First-principles data

Compound & System & Theory & Remark & Result \\
\hline
gaseous Al(OH)(Me-amd)2 & name: bis(N,N'-dimethylacetamidinato)(hydroxo)aluminium & G0W0@ωB97X-D3(BJ)//ωB97X-D3(BJ) & not checked against measurements & binding energy of occupied level 14, counted from the highest, with levels of like energy grouped 15.6 eV; binding energy of occupied level 15, counted from the highest, with levels of like energy grouped 16.2 eV; binding energy of occupied level 16, counted from the highest, with levels of like energy grouped 16.4 eV; binding energy of occupied level 17, counted from the highest, with levels of like energy grouped 17.1 eV; binding energy of occupied level 18, counted from the highest, with levels of like energy grouped 17.5 eV; binding energy of occupied level 19, counted from the highest, with levels of like energy grouped 21.0 eV \\
gaseous MgCl(NEtMe) & name: chloro(ethylmethylamido)magnesium & G0W0@ωB97X-D3(BJ)//ωB97X-D3(BJ) & not checked against measurements & binding energy of occupied level 14, counted from the highest, with levels of like energy grouped 23.8 eV; binding energy of occupied level 15, counted from the highest, with levels of like energy grouped 24.4 eV; binding energy of occupied level 16, counted from the highest, with levels of like energy grouped 27.1 eV \\